DFT results

formula; symmetry; method; result; experimental value
KCr2Cl6; P-31m; HSE06 hybrid DFT; calculated least direct gap 0.59 eV; -
tetragonal Rb2CaYbBi2; No. 115; HSE06 hybrid DFT; "calculated least direct gap 1.42 eV; calculated band gap with spin-orbit coupling 0.84 eV; calculated least direct gap with spin-orbit coupling 0.87 eV"; -
H; Pa-3; HSE06 hybrid DFT; "calculated least direct gap 11.49 eV; calculated band gap with spin-orbit coupling 10.97 eV"; H2 (solid, P63/mmc): optical gap = 11.1 eV (solid hydrogen, absorption edge, approximate), band gap = 15.0 eV (solid molecular hydrogen)
monoclinic Cu2ZrTeSe2; No. 12; HSE06 hybrid DFT; "calculated least direct gap 0.89 eV; calculated band gap with spin-orbit coupling 0.56 eV; calculated least direct gap with spin-orbit coupling 0.83 eV"; -
Zn4AsNBr2; I-4; HSE06 hybrid DFT; "calculated least direct gap 2.26 eV; calculated band gap with spin-orbit coupling 2.18 eV"; -
trigonal La2H2ICl3; No. 156; HSE06 hybrid DFT; "calculated least direct gap 4.53 eV; calculated band gap with spin-orbit coupling 4.20 eV; calculated least direct gap with spin-orbit coupling 4.20 eV"; -
cubic Ba2NpAmO6; No. 225; HSE06 hybrid DFT; calculated least direct gap 2.40 eV; -
Ba3P3O10Cl; Pca21; HSE06 hybrid DFT; "calculated least direct gap 7.04 eV; calculated band gap with spin-orbit coupling 7.04 eV"; -
monoclinic Cs2Y2UTe6; No. 12; HSE06 hybrid DFT; calculated least direct gap 1.81 eV; -
MnH2Cl2; C2/m; HSE06 hybrid DFT; calculated least direct gap 5.74 eV; -
tetragonal Rb2OsO2Cl4; No. 139; HSE06 hybrid DFT; "calculated least direct gap 3.20 eV; calculated band gap with spin-orbit coupling 3.14 eV; calculated least direct gap with spin-orbit coupling 3.15 eV"; -
trigonal TlCaMnBr6; No. 147; HSE06 hybrid DFT; "calculated least direct gap 1.09 eV; calculated band gap with spin-orbit coupling 0.99 eV"; -
trigonal CaGeSeO6; No. 149; r2SCAN meta-GGA; calculated least direct gap 3.81 eV; -
monoclinic Y(SH)2I; No. 11; HSE06 hybrid DFT; "calculated least direct gap 3.12 eV; calculated band gap with spin-orbit coupling 2.90 eV; calculated least direct gap with spin-orbit coupling 2.90 eV"; -
orthorhombic La3TaO7; No. 65; HSE06 hybrid DFT; "calculated least direct gap 5.30 eV; calculated band gap with spin-orbit coupling 5.01 eV; calculated least direct gap with spin-orbit coupling 5.23 eV"; La3TaO7 (orthorhombic weberite, Cmcm): band gap = 4.6 eV
C10H9ClN4OS; P-1; HSE06 hybrid DFT; "calculated least direct gap 3.76 eV; calculated band gap with spin-orbit coupling 3.74 eV"; -
triclinic C17H16OS; No. 2; HSE06 hybrid DFT; "calculated least direct gap 4.42 eV; calculated band gap with spin-orbit coupling 4.42 eV"; -
monoclinic Sr2VS4; No. 11; HSE06 hybrid DFT; calculated least direct gap 1.95 eV; -
monoclinic At2Br; No. 5; HSE06 hybrid DFT; "calculated least direct gap 1.55 eV; calculated band gap with spin-orbit coupling 1.05 eV; calculated least direct gap with spin-orbit coupling 1.13 eV"; -
orthorhombic SnGe2Se2S; No. 36; r2SCAN+rVV10; "calculated least direct gap 1.56 eV; calculated band gap with spin-orbit coupling 1.21 eV"; -
orthorhombic C2H5N2Cl; No. 36; HSE06 hybrid DFT; "calculated least direct gap 6.35 eV; calculated band gap with spin-orbit coupling 6.34 eV"; -
NiV2Te2O10; P-1; HSE06 hybrid DFT; "calculated least direct gap 3.23 eV; calculated band gap with spin-orbit coupling 3.01 eV"; -
trigonal RbY(SeO4)2; No. 164; r2SCAN meta-GGA; calculated least direct gap 4.86 eV; -
rhombohedral Rb2Ca(CO3)2; No. 166; HSE06 hybrid DFT; "calculated least direct gap 6.38 eV; calculated band gap with spin-orbit coupling 6.38 eV"; -
ReGaSi; P4/nmm; HSE06 hybrid DFT; "calculated least direct gap 1.29 eV; calculated band gap with spin-orbit coupling 0.62 eV; calculated least direct gap with spin-orbit coupling 0.88 eV"; -
monoclinic Cs2Rb3InBr6; No. 12; HSE06 hybrid DFT; "calculated least direct gap 4.17 eV; calculated band gap with spin-orbit coupling 4.04 eV"; -
trigonal K3Mg2VF9; No. 164; HSE06 hybrid DFT; calculated least direct gap 4.18 eV; -
monoclinic Sr2YSbO6; No. 14; HSE06 hybrid DFT; "calculated least direct gap 5.85 eV; calculated band gap with spin-orbit coupling 5.78 eV; calculated least direct gap with spin-orbit coupling 5.85 eV"; -
monoclinic K3USn2S6; No. 12; HSE06 hybrid DFT; calculated least direct gap 1.68 eV; -
rhombohedral Sr4N2IF; No. 166; HSE06 hybrid DFT; "calculated least direct gap 2.69 eV; calculated band gap with spin-orbit coupling 2.54 eV; calculated least direct gap with spin-orbit coupling 2.62 eV"; -
triclinic IrTe7Cl7; No. 2; r2SCAN+rVV10; "calculated least direct gap 1.47 eV; calculated band gap with spin-orbit coupling 1.24 eV"; -
orthorhombic CsSr2GaO4; No. 63; r2SCAN meta-GGA; calculated least direct gap 3.08 eV; -